DFT results

We ran rev-vdW-DF2//r2SCAN+rVV10 on iPrOH adsorbed on bare β-Si3N4(0001) (molecular adsorbate, areal density 0.67 nm⁻²) (remark: not checked against measurements; the surface is metastable, as it has a lower form; at best metastable, as a reacted form is lower in r2SCAN+rVV10) and found that its electronic adsorption energy ΔE_ads, exothermic negative is -0.69 eV.
When CH₃OH* → CH₃O* + H* on ethylbenzene-precovered Mo(321) (1.2 molecules/nm²) (1.67 nm² cell, PhEt: ethylbenzene) is calculated with RPBE//rev-vdW-DF2 (remark: any barrier to entering the layer is left out), the ETS relative to the gas-phase reactant is 0.11 eV.
We ran r2SCAN-D4/SMD//B3LYP-D4 on Si-O cleavage by aqueous HF/HCl in a Si(OSiH₃)₂(OH)-OH cluster representing SiO₂ (associative mechanism, 3 additional explicit waters, preformed etchant complex at 1 mol/L) (remark: this method missed its lab check) and found that its ΔG of the reactant complex vs. separated reactants (25 °C) is 15.2 kJ mol⁻¹, its ΔG(separated reactants → TS1) for Si-F formation with 3 H transfers at 25 °C is 56.1 kJ mol⁻¹, its Gibbs energy of the addition intermediate at 25 °C measured from the isolated reactants is 21.4 kJ mol⁻¹, its ΔG_TS2 relative to the free reactants (Si-O breaking, T = 25 °C) is 35.7 kJ mol⁻¹ and its free energy of the product complex with respect to the isolated reactants at 25 °C is -4.3 kJ mol⁻¹.
When an In atom (bonded to 6 O; 2.74 Å from the defect) at interstitial H (charge +1; as a hydroxyl; nearest metals Zn at 2.3 Å, Zn at 2.4 Å, In at 2.5 Å, In at 2.7 Å and Zn at 2.9 Å) in amorphous oxide of In and Zn in the atomic ratio 1:5 is calculated with r2SCAN (remark: not checked against measurements; a learned potential made the glass; without the cell's charged background, about 0.2 eV higher per unit of positive charge; with the core hole its sign may differ), the ΔEB(In 1s, initial state) with respect to the pristine-film In average is 0.33 eV and the In 1s binding energy shift in the initial-state approximation, relative to the same atom without the defect is 0.10 eV.
We ran LAK on r2SCAN geometries on a Ga atom (bonded to 4 O; 3.60 Å from the defect) at interstitial H (charge -1; as a hydroxyl; nearest metals Zn at 2.4 Å, Zn at 2.5 Å, Ga at 2.6 Å, Ga at 2.8 Å and Zn at 3.0 Å) in amorphous oxide of Ga and Zn in the atomic ratio 1:1 (remark: such values missed their lab check; a learned potential made the glass; metals trap two of the electrons; includes a lasting rearrangement of the glass) and found that its ⁷¹Ga quadrupole coupling constant (C_Q) is -16.2 MHz.
When the W_Hf-Al_Zr associate in ordered Hf₀.₅Zr₀.₅O₂ in #7 (polar orthorhombic phase, Hf and Zr in alternate (001) planes, charge -1, spin 1, about C1 symmetry, nucleus: O with 1 W at 2.03 Å, 1 Hf at 2.12 Å and 1 Zr at 2.16 Å, 2.03 Å from the atom with the most spin) is calculated with DD-PBE0 on HSE06 geometries, the isotropic hyperfine parameter a for ¹⁷O is 2.06 MHz, the A_dip(¹⁷O) (A∥ = A_iso + 2A_dip) is 2.37 MHz, the CQ(¹⁷O) is 2.73 MHz and the N↑ − N↓ in the atom's Voronoi cell is 0.078 electrons.
We ran r2SCAN with half a core hole on the mean spectrum of 8 random O atoms in amorphous In-Ga-Zn oxide (In:Ga:Zn = 10:1:1) (defect-free, quenched sample 6, 1 eV broadening, energy scale calibrated to ZnO's measured peak) (remark: not checked against measurements; a learned potential made the glass) and found that its O K-edge absorption cross section at the 1st of 2 peaks is 0.98 Mb and its O K-edge XAS intensity at the top of peak 2 of 2 (as a cross section) is 0.89 Mb.
When the transition state for the gas-phase ligand-exchange reaction SiF₄ + BCl₃ → SiClF₃ + BCl₂F (singlet pathway) is calculated with ωB97X-D3(BJ), the r_B–F (forming bond) is 1.56 angstrom and the Mayer's bond order for the nascent boron-fluorine bond is 0.64.
When the reaction of aqueous HF₂⁻ with Si(SiH₃)₃-Cl (a cluster model of Si after halogen etching) that breaks the Si-Cl bond (microsolvated by 3 extra waters, 1 mol/L etchant, associative route) is calculated with ωB97M-V/SMD//B3LYP-D4 (remark: this method missed its lab check), the effective activation Gibbs energy at 25 °C (maximum rise above the lowest preceding minimum, reactants included) is 18.1 kJ mol⁻¹, the log10 k (Eyring, per bond, k in s⁻¹, 25 °C, 1 M etchant) is 9.6 and the per-bond log_10(k_TST/L mol⁻¹ s⁻¹) at 25 °C in the dilute limit is 9.6.
When vacancy-assisted Sn migration in MoP in #187 (substitutional on the P site, paired with V_P) is calculated with r2SCAN (remark: this method missed its lab check), the Q at fixed vacancy concentration is 2.08 eV.
When the transition state of the gas-phase protolysis MoH2(EtCp)2 + CH3OH → MoH2(CH3O)(EtCp) + EtCpH (singlet path; EtCpH: 1-ethylcyclopentadiene) is calculated with ωB97X-D3(BJ), the r_H–C (forming bond) is 1.34 angstrom and the Mayer's bond order for the nascent hydrogen-carbon bond is 0.55.
We ran HSE06 ΔSCF on r2SCAN+rVV10 geometries on a C atom (in C4H8O; bonded to H, O and C, and to O of the surface) of reacted butanal (turned into C4H9O2 (with OH from the slab, on Ti)) on hydroxyl-covered anatase TiO₂(001) with a terminal OH density of 4.7 × 10¹⁴ cm⁻² (surface coverage 0.78 nm⁻²) (remark: the real surface's full reconstruction is left out; other products may be lower) and found that its C 1s binding energy (referenced to the vacuum level of the adsorbate-free surface, calibrated to one measured line) is 293.37 eV.
When perovskite-phase BaZrO₃ with 2 gallium substituted for zirconium and 1 oxygen vacancy for every 8 formula units (energetically lowest arrangement found, zero-stress geometry, Amm2, pseudocubic a ≤ b ≤ c, monodomain at 0 K, strain-clamped) is calculated with PBEsol (remark: not checked against measurements), the dielectric constant along c between fields of ±1 MV/cm is 51.1, the polarization change ΔP along c under an applied field of 1 MV/cm is 4.44 μC cm⁻² and the energy-storage density W at E = 1 MV/cm (E ∥ c) is 2.20 J/cm³.
We ran HSE06-D3(BJ)//r2SCAN+rVV10 on the reaction Sn(HCOO)3* + F* → Sn vacancy + SnF(HCOO)3(g) at a top Sn atom (originally bonded to 5 O and 1 F) on fluorinated rutile SnO₂ (110) facet with 9.3 × 10¹⁴ F atoms/cm² (cell area 1.29 nm²) (remark: not checked against measurements; a state may be metastable; sensitive to the slab's thickness) and found that its energy to desorb the etch product is 4.04 eV.
When the product complex of the gas-phase ligand exchange CoCl2 + Al(N(CH3)2)3 → Co(N(CH3)2)Cl + Al(N(CH3)2)2Cl (quartet state) is calculated with PBE0-D3(BJ)//ωB97X-D3(BJ) (remark: not checked against measurements), the ΔH(298 K) relative to separated reactants is -235.6 kJ mol⁻¹.
We ran DD-RSH-CAM on Gd on Ta's site in ferroelectric LiTaO3 in R3c and found that its nearest-neighbour Gd–O distance, charge state -2 is 2.18 angstrom and its off-centre displacement of the Gd atom at charge -2 is 0.05 angstrom.
When an ordered monolayer of the carboxylic acid C12H24O2 (R-COOH → RCOO* + ½ H2, R = undecyl) on bare Rh(111) (4.6 molecules per nm², 2 per cell) is calculated with rev-vdW-DF2 (remark: not checked against measurements), the reaction energy per molecule relative to the uncoated surface and gas-phase molecules (negative = favorable) is -1.68 eV, the areal reaction energy ΔE/A (uncoated surface and gas as reference, ΔE < 0 favorable) is -7.7 eV/nm² and the work function of the bare surface is 5.46 eV.
We ran HSE06 on an Au_Ga center in zinc-blende GaAs (charge +1, spin 3/2, about C3v symmetry, nucleus: Ga with 4 As at 2.45 to 2.46 Å, 4.03 Å from the atom with the most spin, mean of 6 alike) (remark: the ground state is unsure; the isotropic part lacks core polarization) and found that its ⁶⁹Ga isotropic hyperfine coupling is -12.5 MHz and its anisotropic part (A∥ − a_iso)/2 of the ⁶⁹Ga hyperfine interaction is 1.94 MHz.
We ran PBEsol on r2SCAN geometries on a single Co impurity in organosilicate low-k glass (SiCOH) with one methyl group for each three Si (net charge +2, Fermi energy at midgap, cell average over ground-state sites) (remark: not checked against measurements; the glass is a bond-switching model) and found that its insertion energy relative to bulk Co is 5.45 eV and its formation energy with μ_Co set to the energy of an isolated Co atom is -0.37 eV.
We ran r2SCAN+rVV10 on ZrCl4 adsorbed on TiN(111), with a full layer of F in the places of the next N (coverage 1.08 per nm², intact) (remark: an idealized termination; at best metastable, as a reacted form is lower in r2SCAN+rVV10) and found that its slab deformation energy is 0.01 eV, its adsorbate preparation energy is 0.01 eV, its interaction energy of the strained adsorbate and surface in the distortion/interaction analysis is -0.46 eV, its nonlocal dispersion component of E_ads is -0.36 eV, its zero-point energy change upon adsorption (ΔZPE) is 0.01 eV and its maximum harmonic frequency of the adsorbate is 424 cm⁻¹.
When a 5-atom Fe cluster on monolayer h-BN (lowest heaped or upright form) is calculated with r2SCAN+rVV10, the shortest intracluster Fe–Fe distance is 2.28 angstrom, the shortest adsorbate–N(surface) distance is 2.10 angstrom, the sum of the Bader charges of the cluster atoms is 0.28 e, the Hirshfeld net spin population N↑ − N↓ of the cluster is 15.9 μB and the cluster/support interaction energy with the isolated cluster kept at its adsorbed geometry (positive for attraction) is 1.02 eV.
When a Zn atom (bonded to 3 O at 1.86 to 1.92 Å; 1.3 Å from the defect's centre; 1.5 Å into the amorphous In3GaZn2O8 from the interface) at an O vacancy with added 2 H (charge +4; 0.3 Å into the amorphous In3GaZn2O8 from the interface) in a stack of amorphous In₃GaZn₂O₈ with an amorphous HfO₂ overlayer is calculated with r2SCAN ΔSCF on HSE06 geometries (remark: atoms' shifts narrowly missed their lab check; one small model of the interface; includes a wider rearrangement of the stack; the passivant doesn't stay bonded at the defect), the core-level shift (CLS) of Zn 2p from its mean binding energy inside the pristine (defect-free) amorphous In₃GaZn₂O₈ is 1.56 eV.
When an O atom (of a hydroxyl; neighbours Zn at 1.96 Å (which has 4 O), Ga at 2.15 Å (5 O), In at 2.31 Å (5 O); H at 0.991 Å; 0.99 Å from the defect) at interstitial H (charge -1; as a hydroxyl; nearest metals Ga at 2.4 Å, In at 2.5 Å, Ga at 2.5 Å, Zn at 2.6 Å and Zn at 2.6 Å) in amorphous In-Ga-Zn oxide (In:Ga:Zn = 5:1:6) is calculated with LAK on r2SCAN geometries (remark: such values missed their lab check; a learned potential made the glass; it may ionize in a larger cell; metals trap two of the electrons, and in HSE06 such forms are almost never as stable as charge +1; includes a lasting rearrangement of the glass), the C_Q(¹⁷O) is -5.40 MHz and the EFG tensor asymmetry is 0.49.
When the NbSi₂(101̄2) surface reaction HCN* → CH* + N* (Si-terminated slab, 3.9 at./nm² of preadsorbed Si) (A = 1.53 nm²) is calculated with RPBE//rev-vdW-DF2 (remark: not checked against measurements; the surface itself rearranges; an adsorbed state may be short-lived; the search may have missed a lower arrangement of the layer), the reaction energy with each species adsorbed separately is -1.07 eV.
We ran ωB97M-V/SMD//B3LYP-D4 on the aqueous cleavage of the Si-O bond of Si(OH)-O at a corner of the cube Si8O12, whose other corners bear H (a cluster model of SiO2) by water (helped by H3PO4) (microsolvated by 3 extra waters, 1 mol/L etchant, associative route) (remark: this method missed its lab check) and found that its gas-phase electronic contribution to ΔG‡ at 25 °C is -28.6 kJ mol⁻¹, its continuum solvation term of the activation Gibbs energy ΔG‡ at 25 °C is 64.1 kJ mol⁻¹, its zero-point energy contribution to the Gibbs free energy of activation at 25 °C is -1.5 kJ mol⁻¹, its thermal contribution to the activation enthalpy (excluding zero-point energy) at 25 °C is -2.2 kJ mol⁻¹ and its −TΔS contribution to ΔG‡ at 25 °C is 64.3 kJ mol⁻¹.
When La on Ti's site in a stack of monoclinic HfO2(010) between TiN(001) electrodes with 7.5 more O per nm² (in the electrode's outer plane at interface 1, at a site bonded to 5 N + 1 O, 9.4×10¹³ per cm²) is calculated with PBEsol (remark: one site in one model; not checked against measurements), the formation energy E_form at the metal electrode's Fermi level (chemical potentials from dhcp La and hcp Ti) is 0.19 eV.
We ran r2SCAN-D4/SMD//B3LYP-D4 on the aluminum silicate model compound SiF₃-OAl(OH)₂(H₂O) undergoing neutral Si–O hydrolysis in aqueous medium (in neat water with 3 additional explicit waters, associative route) (remark: this method missed its lab check; the metal has fewer neighbors than in many solids, so may react far more easily than its film; the metal may hold too few waters; forms with a further bridge, which can be much lower, were left out) and found that its effective activation Gibbs energy at 25 °C (maximum rise above the lowest preceding minimum, reactants included) is 41.4 kJ mol⁻¹ and its log10(k_Eyring/s⁻¹) per bond at 25 °C in pure water is 5.5.
We ran PBEsol on r2SCAN geometries on vacancy-assisted In migration in RuAl in #221 (substitutional on the Ru site, paired with V_Ru) (remark: the same calculation in r2SCAN missed its lab check; an upper bound) and found that its Q at fixed vacancy concentration is 2.30 eV.
When an O atom (neighbours Ga at 1.82 Å (which has 5 O), Zn at 1.95 Å (5 O), In at 2.21 Å (6 O)) in amorphous In-Ga-Zn-O (In:Ga:Zn = 3:1:1) (defect-free quenched configuration #7, spectral broadening 1 eV, measured ZnO peak used as the energy calibration standard) is calculated with r2SCAN with a full core hole (remark: such values missed their lab check; a learned potential made the glass), the onset energy of the oxygen K-edge NEXAFS spectrum at the 0.25 Mb level is 532.01 eV, the E_centroid (O K-edge XAS, 528–548 eV) is 538.76 eV, the E_peak (O K-edge XAS, peak 1 of 3) is 534.6 eV, the E_peak (O K-edge XAS, 2nd of 3 peaks) is 538.0 eV and the O K-edge photoabsorption peak location (no. 3 of 3) is 542.4 eV.
When the gas-phase oxygen transfer PtCl2(CO)2 + N2O → PtOCl2(CO)2 + N2 is calculated with ωB97M-V//ωB97X-D3(BJ) (remark: this method missed its lab check on transition metals' reaction enthalpies; a species has a lower, rearranged form; strong spin-orbit coupling is left out), the ΔH_rxn at 298 K is 149.2 kJ mol⁻¹, the free enthalpy of reaction ΔrG at 100 °C and 1 bar is 139.0 kJ mol⁻¹, the free enthalpy of reaction ΔrG at 200 °C and 1 bar is 136.5 kJ mol⁻¹, the free enthalpy of reaction ΔrG at 300 °C and 1 bar is 133.9 kJ mol⁻¹ and the free enthalpy of reaction ΔrG at 400 °C and 1 bar is 131.3 kJ mol⁻¹.
When the etch step (*Ge)2(*GeH)Ge• + CF3I(g) → (*Ge)2(*GeH)GeI + CF3(g) (the dangling bond taking I from CF3I) on (2×1)-reconstructed Ge(100) surface with each dimer atom capped by a single H (in-plane cell area of 1.28 nm²) is calculated with r2SCAN+rVV10 (remark: this method missed its lab check on barriers; no saddle was found; semilocal DFT tends to lower or remove radicals' barriers; the barrier from the intact adsorbed state is unknown), the activation energy Ea referenced to the path's starting point is 0.00 eV and the overall energy barrier (largest increase from any state to a subsequent one, including desorption) is 0.13 eV.
We ran transition-state theory with Eckart tunneling on r2SCAN-D4//ωB97X-D3(BJ) on the gas-phase reaction Mo(CH₂CHCH₂)₄ + HCOOH → Mo(CH₂CHCH₂)₃(HCOO) + CH₃CHCH₂ (remark: the same calculation in ωB97M-V missed its lab check on rates; part of the path wasn't followed, so the barrier may be higher) and found that its common logarithm of the high-pressure limiting rate coefficient in cm³ molecule⁻¹ s⁻¹ at 100 °C is -25.0, its common logarithm of the high-pressure limiting rate coefficient in cm³ molecule⁻¹ s⁻¹ at 200 °C is -22.7, its common logarithm of the high-pressure limiting rate coefficient in cm³ molecule⁻¹ s⁻¹ at 300 °C is -21.2 and its common logarithm of the high-pressure limiting rate coefficient in cm³ molecule⁻¹ s⁻¹ at 400 °C is -20.1.